{"formula": "MnRh2Ga (110) surface", "sg": "No. 225", "case": "thickness t = 4.2 Å", "xc": "PBEsol+SOC", "remark": "doubtful", "net moment [μB per atom]": 1.10}
{"formula": "CoPt2 (100) surface", "sg": "No. 139", "case": "thickness t = 6.7 Å", "xc": "DFT (r2SCAN)", "net moment [μB per atom]": 1.00}
{"formula": "LuFe4Ge2", "case": "(100)-oriented film, thickness of about 10 Å, with substitution of the outermost Ge by Sn", "xc": "DFT-PBEsol", "net moment [μB per atom]": 0.66}
{"formula": "potassium hexabromoiridate(IV)", "sg": "No. 12", "case": "(001) surface, thickness t = 5.9 Å", "xc": "DFT-PBEsol", "net moment [μB per atom]": 0.11}
{"formula": "Co3Zn (11-20) surface", "sg": "No. 166", "case": "thickness t = 6.3 Å", "xc": "DFT-PBEsol", "net moment [μB per atom]": 1.19}
{"formula": "rutile vanadium dioxide (110) surface", "sg": "No. 136", "case": "thickness t = 12.8 Å", "xc": "DFT-PBEsol", "net moment [μB per atom]": 0.33}
{"formula": "ZrMoO4", "sg": "No. 65", "xc": "DFT (r2SCAN)", "net moment [μB per atom]": 0.33}
{"formula": "Fe2Al3 (001) surface", "sg": "No. 139", "case": "thickness t = 21.4 Å", "xc": "WC", "net moment [μB per atom]": 0.00}
{"formula": "CoPbO6At (11-20) surface", "sg": "No. 149", "case": "thickness t = 7.8 Å", "xc": "SOGGA", "net moment [μB per atom]": 0.15}
{"formula": "1T-vanadium(II) bromide", "case": "ultrathin sheet, number of layers: 2", "xc": "HISS", "remark": "not the ground state", "net moment [μB per atom]": 1.00}
{"formula": "Zn2WCu12", "sg": "No. 12", "xc": "DFT (r2SCAN)", "net moment [μB per atom]": 0.08}
{"formula": "RbVBr3", "case": "(10-10)-oriented film, ~13 Å thick", "xc": "BEEF-vdW", "net moment [μB per atom]": 0.60}